Computed values

crystal	system	theory	remark	total-energy difference E − E(polar) [meV per 4-atom cell]
an SnS-type monolayer of GeSe	at +1% biaxial strain, in a form with the polar displacement turned along the zigzag axis, on the polar form's lattice	GGA-PBEsol	not checked against measurements	29.98
SnS-structured monolayer GeS	in a form with the cell's two metals shifted opposite ways, on the polar form's lattice	LDA	not checked against measurements	80.46
single layer of SnS-type SnS	at +2% biaxial strain, in a form with no polar shift, on the polar form's lattice	r²SCAN	not checked against measurements	310.23
SnS-structured monolayer SnTe	at +2% strain along the armchair axis with the other axis held, in a form with the cell's two metals shifted opposite ways, on the polar form's lattice	r2SCAN+rVV10	not checked against measurements	38.90